When an isolated Ta adatom on Ir(100) is calculated with transition-state theory on r²SCAN+rVV10 (remark: this method missed its lab check on barriers), the per-path rate constant for hopping in the lowest-barrier direction at 25 °C is 2.7e-15 s⁻¹, the per-path rate constant for hopping in the lowest-barrier direction at 100 °C is 7e-10 s⁻¹, the per-path rate constant for hopping in the lowest-barrier direction at 250 °C is 0.0010 s⁻¹ and the per-path rate constant for hopping in the lowest-barrier direction at 400 °C is 2.7 s⁻¹.

We ran transition-state theory on r²SCAN+rVV10 on an isolated Ga atom on a single WS2 layer (remark: this method missed its lab check on barriers; only a scale, as the barrier is under 3 kT) and found that its per-path rate constant for hopping in the lowest-barrier direction at 250 °C is 1.2e+11 s⁻¹ and its per-path rate constant for hopping in the lowest-barrier direction at 400 °C is 2.2e+11 s⁻¹.

When an isolated B adatom on Cu(111) is calculated with transition-state theory on RPBE with r²SCAN+rVV10's prefactor (remark: the same calculation in r2SCAN+rVV10 missed its lab check on barriers), the per-path rate constant for hopping in the lowest-barrier direction at 25 °C is 2.3e+11 s⁻¹ and the per-path rate constant for hopping in the lowest-barrier direction at 100 °C is 4.7e+11 s⁻¹.

We ran transition-state theory on rev-vdW-DF2 with r²SCAN+rVV10's prefactor on a single Bi adatom on bare CoSi2(111), ending in a Si-Co-Si trilayer (remark: the same calculation in r2SCAN+rVV10 missed its lab check on barriers) and found that its per-path rate constant for hopping in the lowest-barrier direction at 25 °C is 230 s⁻¹, its per-path rate constant for hopping in the lowest-barrier direction at 100 °C is 22000 s⁻¹, its per-path rate constant for hopping in the lowest-barrier direction at 250 °C is 3.9e+06 s⁻¹ and its per-path rate constant for hopping in the lowest-barrier direction at 400 °C is 6.9e+07 s⁻¹.

When one adsorbed Cl atom on the bare (110) surface of RuO2 is calculated with transition-state theory on RPBE with rev-vdW-DF2's prefactor (remark: the same calculation in r2SCAN+rVV10 missed its lab check on barriers; the slab's magnetism may be an artefact), the per-path rate constant for hopping in the lowest-barrier direction at 25 °C is 820 s⁻¹, the per-path rate constant for hopping in the lowest-barrier direction at 100 °C is 67000 s⁻¹, the per-path rate constant for hopping in the lowest-barrier direction at 250 °C is 1e+07 s⁻¹ and the per-path rate constant for hopping in the lowest-barrier direction at 400 °C is 1.6e+08 s⁻¹.

We ran transition-state theory on PBEsol with r²SCAN+rVV10's prefactor on a single Hf adatom on Au(111) (remark: the same calculation in r2SCAN+rVV10 missed its lab check on barriers; the adatom is metastable, as it's lower once it enters or rearranges the surface) and found that its per-path rate constant for hopping in the lowest-barrier direction at 25 °C is 5.7e+10 s⁻¹ and its per-path rate constant for hopping in the lowest-barrier direction at 100 °C is 1.2e+11 s⁻¹.

When a single Cr adatom on Rh(110) is calculated with transition-state theory on r²SCAN+rVV10 with PBEsol's prefactor (remark: this method missed its lab check on barriers; the slab's magnetism may be an artefact), the per-path rate constant for hopping in the lowest-barrier direction at 25 °C is 5.3e+07 s⁻¹, the per-path rate constant for hopping in the lowest-barrier direction at 100 °C is 4e+08 s⁻¹, the per-path rate constant for hopping in the lowest-barrier direction at 250 °C is 4e+09 s⁻¹ and the per-path rate constant for hopping in the lowest-barrier direction at 400 °C is 1.4e+10 s⁻¹.

When a single ruthenium adatom on ruthenium (0001) with a quarter-monolayer iodine coverage is calculated with transition-state theory on r²SCAN+rVV10 (remark: not checked against measurements; the search for paths was incomplete; functionals disagree on its spin; the slab's magnetism may be an artefact; the added element's arrangement is assumed), the per-path rate constant for hopping in the lowest-barrier direction at 25 °C is 36000 s⁻¹, the per-path rate constant for hopping in the lowest-barrier direction at 100 °C is 1.4e+06 s⁻¹, the per-path rate constant for hopping in the lowest-barrier direction at 250 °C is 8.6e+07 s⁻¹ and the per-path rate constant for hopping in the lowest-barrier direction at 400 °C is 8.5e+08 s⁻¹.

We ran transition-state theory on PBEsol with r²SCAN+rVV10's prefactor on a single Mn adatom on single-layer MoS2 with its in-plane lattice constant expanded by 1.5% in both directions (remark: the same calculation in r2SCAN+rVV10 missed its lab check on barriers; functionals disagree on its spin) and found that its per-path rate constant for hopping in the lowest-barrier direction at 25 °C is 3.2 s⁻¹, its per-path rate constant for hopping in the lowest-barrier direction at 100 °C is 810 s⁻¹, its per-path rate constant for hopping in the lowest-barrier direction at 250 °C is 450000 s⁻¹ and its per-path rate constant for hopping in the lowest-barrier direction at 400 °C is 1.5e+07 s⁻¹.

We ran transition-state theory on PBEsol with r²SCAN+rVV10's prefactor on a single Mn atom adsorbed on the Ta(110) surface at a biaxial tensile strain of 3% (remark: not checked against measurements) and found that its per-path rate constant for hopping in the lowest-barrier direction at 25 °C is 61000 s⁻¹, its per-path rate constant for hopping in the lowest-barrier direction at 100 °C is 2.1e+06 s⁻¹, its per-path rate constant for hopping in the lowest-barrier direction at 250 °C is 1.2e+08 s⁻¹ and its per-path rate constant for hopping in the lowest-barrier direction at 400 °C is 1.1e+09 s⁻¹.

We ran transition-state theory on rev-vdW-DF2 on a single Ag adatom on diamond(111):H with every top C atom bearing one H (remark: the same calculation in r2SCAN+rVV10 missed its lab check on barriers; a barrier under about 0.01 eV isn't resolved; the prefactor is assumed, and may be tenfold off; only a scale, as the barrier is under 3 kT) and found that its per-path rate constant for hopping in the lowest-barrier direction at 25 °C is 5.5e+12 s⁻¹, its per-path rate constant for hopping in the lowest-barrier direction at 100 °C is 7.1e+12 s⁻¹, its per-path rate constant for hopping in the lowest-barrier direction at 250 °C is 1e+13 s⁻¹ and its per-path rate constant for hopping in the lowest-barrier direction at 400 °C is 1.3e+13 s⁻¹.

We ran transition-state theory on r²SCAN+rVV10 with RPBE's prefactor on a single Si adatom on Ni(111) (remark: this method missed its lab check on barriers; only a scale, as the barrier is under 3 kT) and found that its per-path rate constant for hopping in the lowest-barrier direction at 250 °C is 2.4e+11 s⁻¹ and its per-path rate constant for hopping in the lowest-barrier direction at 400 °C is 4.4e+11 s⁻¹.

When a single Ta adatom on Al(111) under 1.5% of biaxial compression is calculated with transition-state theory on r²SCAN+rVV10 (remark: not checked against measurements; the prefactor is assumed, and may be tenfold off; only a scale, as the barrier is under 3 kT), the per-path rate constant for hopping in the lowest-barrier direction at 400 °C is 1.1e+12 s⁻¹.

When a single Co adatom on Mo(110) with Pt in a quarter of its top layer is calculated with transition-state theory on RPBE with r²SCAN+rVV10's prefactor (remark: not checked against measurements; functionals disagree on its spin; the added element's arrangement is assumed), the per-path rate constant for hopping in the lowest-barrier direction at 25 °C is 12 s⁻¹, the per-path rate constant for hopping in the lowest-barrier direction at 100 °C is 2700 s⁻¹, the per-path rate constant for hopping in the lowest-barrier direction at 250 °C is 1.3e+06 s⁻¹ and the per-path rate constant for hopping in the lowest-barrier direction at 400 °C is 3.9e+07 s⁻¹.

We ran transition-state theory on RPBE with PBEsol's prefactor on a single Au atom adsorbed on the Pt(111) surface at a biaxial tensile strain of 1.5% (remark: not checked against measurements) and found that its per-path rate constant for hopping in the lowest-barrier direction at 25 °C is 8e+08 s⁻¹, its per-path rate constant for hopping in the lowest-barrier direction at 100 °C is 3.7e+09 s⁻¹, its per-path rate constant for hopping in the lowest-barrier direction at 250 °C is 2.1e+10 s⁻¹ and its per-path rate constant for hopping in the lowest-barrier direction at 400 °C is 5.5e+10 s⁻¹.

When Ni/Ag(111) (single adatom, 1.5% biaxial compression) is calculated with transition-state theory on PBEsol with r²SCAN+rVV10's prefactor (remark: not checked against measurements; only a scale, as the barrier is under 3 kT), the per-path rate constant for hopping in the lowest-barrier direction at 25 °C is 1.5e+11 s⁻¹, the per-path rate constant for hopping in the lowest-barrier direction at 100 °C is 2.5e+11 s⁻¹, the per-path rate constant for hopping in the lowest-barrier direction at 250 °C is 4.5e+11 s⁻¹ and the per-path rate constant for hopping in the lowest-barrier direction at 400 °C is 6.4e+11 s⁻¹.

When Co/Ti(0001) (single adatom, 1.5% biaxial compression) is calculated with transition-state theory on r²SCAN+rVV10 with PBEsol's prefactor (remark: not checked against measurements; functionals disagree on its spin), the per-path rate constant for hopping in the lowest-barrier direction at 25 °C is 1.2e+11 s⁻¹.

We ran transition-state theory on PBEsol with r²SCAN+rVV10's prefactor on an individual sodium adatom on the surface of monolayer 1T-ZrS2 (remark: the same calculation in r2SCAN+rVV10 missed its lab check on barriers; only a scale, as the barrier is under 3 kT) and found that its per-path rate constant for hopping in the lowest-barrier direction at 400 °C is 2.8e+11 s⁻¹.

When one adsorbed Na atom on the bare (10-10) surface of GaN is calculated with transition-state theory on rev-vdW-DF2 (remark: the same calculation in r2SCAN+rVV10 missed its lab check on barriers; the prefactor is assumed, and may be tenfold off), the per-path rate constant for hopping in the lowest-barrier direction at 25 °C is 7.3e+10 s⁻¹ and the per-path rate constant for hopping in the lowest-barrier direction at 100 °C is 2.2e+11 s⁻¹.